First-principles data

When Cu(Al) in zinc-blende AlAs (charge -2, no free-carrier scattering, 1e20 defects/cm³) is calculated with r2SCAN + T-matrix and Boltzmann transport (remark: this method missed its lab check on dopants that give free carriers; the defect's scattering is probably a little low), the lattice thermal conductivity κ_L at 300 K including only the force-constant perturbation of the defect is 57.9 W/(m·K).
We ran ωB97X-D3(BJ) on gaseous MoCl3(NCMe) (name: (acetonitrile)trichloromolybdenum) and found that its θ_max(Cl–Mo–N) is 157 deg.
We ran DFT (r2SCAN) on Te-doped 4H-SiC (P6₃mc, 1.3×10²¹ cm⁻³, 2.78% of Si sites substituted) (periodic array of neutral dopants, site beside 4 C (quasi-cubic), at the undoped r2SCAN lattice, site symmetry m, no spin-orbit coupling) (remark: not checked against measurements; another form is close in energy, and other methods may prefer it) and found that its E_V(doped) − E_V(undoped) with the host cores aligned is -0.051 eV, its Bloch character retained by the valence band edge is 97 % and its Te share of the VB edge is 0.8 %.
When MoO2Cl2 adsorbed on Mo(110) precovered with 3.6 CH3 per nm² (1.12 nm² cell) is calculated with optB88-vdW//rev-vdW-DF2 (remark: the same calculation in rev-vdW-DF2 missed its lab check on clean surfaces; it may split as it lands), the change in E_ads with respect to the pristine surface (positive = less strongly bound) is 0.41 eV.
We ran HSE06 on r2SCAN+rVV10 geometries on SnS-structured SnS in the monolayer limit (at +4% strain along the armchair axis with the other axis held, relaxed from a polar start) (remark: not checked against measurements) and found that its 2D polarisation P_∥ parallel to the layer is 384 pC/m and its cation effective charge over the full polar displacement is 4.1 e.
When randomly placed Al atoms on Sc sites in ScAl3 [Pm-3m] (5.8 per 100 lattice sites, or 23% of the Sc sites) is calculated with DFT (PBEsol), the typical nearest-neighbour Sc–Sc separation is 4.03 Å, the typical nearest-neighbor distance from Sc to Al is 2.86 Å and the typical nearest-neighbour Al–Al separation is 2.84 Å.
We ran ωB97M-V//ωB97X-D3(BJ) on gaseous Cu(NMe2)2 (name: bis(dimethylamido)copper) and found that its N 2p weight in the excess-electron MO of the relaxed anion is 60 %, its Cu 3d weight in the excess-electron MO of the relaxed anion is 22 %, its H 1s weight in the excess-electron MO of the relaxed anion is 15 % and its rms radius of the anion orbital holding the extra electron after geometry relaxation is 1.7 Å.
We ran optB88-vdW//rev-vdW-DF2 on HCN adsorbate on the aluminum-terminated (001) face of θ-CuAl2 (remark: the same calculation in rev-vdW-DF2 missed its lab check on binding energies; the surface itself rearranges) and found that its adsorption free energy in the harmonic approximation at 200 °C and 10 Pa is -0.60 eV, its adsorption free energy in the harmonic approximation at 300 °C and 10 Pa is -0.33 eV and its adsorption free energy in the harmonic approximation at 400 °C and 10 Pa is -0.08 eV.